When TiRhPtCu (Pmmm) is calculated with DFT (r2SCAN), the real dielectric function ε_1(633 nm) is 21 and the ε_2 at 633 nm is 51. We ran DFT (r2SCAN) on ThNiSi (I41md) and found that its real dielectric function ε_1(633 nm) is 6.3 and its ε_2 at 633 nm is 21.